First-principles data

compound & space group & case & theory & result \\
\hline
ZnSnO2 & P4mm, no. 99 & - & PBE+D3(BJ) & lowest optical phonon at the zone centre (negative if imaginary) 144.7 cm⁻¹ \\
WHfN2 & P-6m2, no. 187 & - & SevenNet-0 (machine-learned potential) & lowest optical phonon at the zone centre (negative if imaginary) 77.99 cm⁻¹ \\
Al3Te2S & P-3m1, no. 164 & - & SevenNet-l3i5 (machine-learned potential) & lowest optical phonon at the zone centre (negative if imaginary) 72.25 cm⁻¹ \\
CuSe & P4_2/mmc, no. 131 & - & PET-OMAD-S (machine-learned potential) & lowest optical phonon at the zone centre (negative if imaginary) 99.86 cm⁻¹ \\
4H-Ge & P6_3/mmc, no. 194 & -4.5% biaxial strain parallel to (0001), zero out-of-plane strain & Tersoff (force field) & lowest optical phonon at the zone centre (negative if imaginary) 80.60 cm⁻¹ \\
AlBaSi & P-6m2, no. 187 & -1.5% biaxial strain parallel to (0001), zero out-of-plane strain & GGA-PBEsol & lowest optical phonon at the zone centre (negative if imaginary) 114.0 cm⁻¹ \\
KSn2Cl5 & I4/mcm & at 2 GPa & r²SCAN & lowest optical phonon at the zone centre (negative if imaginary) 44.16 cm⁻¹; mean electronic relative permittivity 4.290; long-wavelength refractive index (mean over directions) 2.071; birefringence (extraordinary less ordinary index) -0.277 \\
Ta2Ti3CN4 & Cm & - & PET-MAD-S 1.6 (machine-learned potential) & lowest optical phonon at the zone centre (negative if imaginary) 130.3 cm⁻¹ \\